formula; symmetry; system; theory; formation energy [eV]
cubic RuRh3; #221; neutral vacant rhodium site (VRh), 32-atom supercell, Rh-rich conditions; DFT (PBEsol); 2.36
hexagonal LiNbTe2; #194; neutral niobium-on-tellurium antisite (NbTe), 32-atom supercell, referenced to the pure elements; MACE-MPA-0 (machine-learned potential); 3.61